First-principles data

Crystal & Symmetry & Functional & Depth of the other spin channel's band edge below the valence band maximum [eV] & Opposite-spin conduction band edge above the CBM [eV] \\
\hline
LiCaUF8 & I-4 & r²SCAN+U & 1.89 & 0.67 \\
KAmBr$_3$ & Cmcm, no. 63 & r²SCAN+rVV10 & 3.70 & 0.61 \\
MgV$_2$O$_2$F$_6$ & C2, no. 5 & r²SCAN+U & 1.94 & 0.88 \\
ZrNb3(PO4)6 & R3 & r2SCAN meta-GGA & 3.56 & 0.14 \\
BaCrF$_6$ & C2/m, no. 12 & r²SCAN+U & 1.25 & 1.50 \\
K$_3$NaNp$_3$Se$_8$ & R$\bar{3}$m, no. 166 & r²SCAN+rVV10 & 0.17 & 0.00 \\
MgV$_5$O$_{10}$ & P1, no. 1 & r²SCAN+U & 2.22 & 0.73 \\
TlCuScF$_6$ & C2, no. 5 & r²SCAN+U & 0.03 & 2.90 \\
BaMgNiF$_7$ & P2$_1$/c, no. 14 & r²SCAN+U & 0.35 & 1.48 \\
Fr$_2$PaF$_6$ & P$\bar{3}$m1, no. 164 & r2SCAN meta-GGA & 5.41 & 0.06 \\
C$_{16}$H$_{20}$Cl$_2$FeMnN$_6$O$_2$ & P$\bar{1}$, no. 2 & r²SCAN+rVV10 & 0.30 & 0.00 \\
KLiWF$_6$ & C2/c, no. 15 & r²SCAN+U & 3.67 & 1.01 \\
SrMn$_3$(BO$_3$)$_4$ & C2, no. 5 & r²SCAN+U & 1.50 & 2.19 \\
NiMn$_2$O$_6$ & C2/m, no. 12 & r²SCAN+U+rVV10 & 0.17 & 0.37 \\
Sr$_2$EuV$_2$O$_8$ & R$\bar{3}$m, no. 166 & r2SCAN meta-GGA & 3.85 & 0.15 \\
AgPbPuCl$_6$ & P4$_2$nm, no. 102 & r²SCAN+U & 0.40 & 1.59 \\